PBE0-D3(BJ) gives the gas-phase reaction TeMe(NH2) → TeMe + NH2 a Te-N internuclear distance to the outgoing ligand in the undissociated reactant of 2.029 Å, a cumulative Wiberg-Mayer bond order of the leaving ligand to the remaining fragment of 0.94, a relaxed force constant of the breaking bond of 246 N/m, a QTAIM charge of the leaving ligand in the reactant of -0.43 e and an electronic bond dissociation energy without fragment relaxation of 256 kJ mol⁻¹.

PBE0-D3(BJ) predicts that the gas-phase reaction TeMe(NHMe) → TeMe + NHMe has a Te-N internuclear distance to the outgoing ligand in the undissociated reactant of 2.012 Å, a cumulative Wiberg-Mayer bond order of the leaving ligand to the remaining fragment of 0.93, a relaxed force constant of the breaking bond of 253 N/m, a QTAIM charge of the leaving ligand in the reactant of -0.43 e and an electronic bond dissociation energy without fragment relaxation of 228 kJ mol⁻¹.